Calculated properties

Experimentally, CuCaO2 (P4/mmm) at ambient pressure has a band gap of 1.5 eV. When CuCaO₂ (Cmmm) (under 4 GPa) is calculated with r2SCAN, the calculated bandgap is 0.00 eV.

We ran optB88-vdW on Sn6H18F2N2Pd (C2/m) (at 3 GPa) and found that its calculated bandgap is 1.66 eV.